- ZrPdAs in P6$_{3}$/mmc, neutral $\mathrm{V_{Zr}}$ (site 2 of 2), 36-atom cell, from the pure elements: rMS-RPBEl (remark: doubtful: it includes the strain energy of another functional's geometry) defect formation enthalpy ΔH$_{f}$ 2.87 eV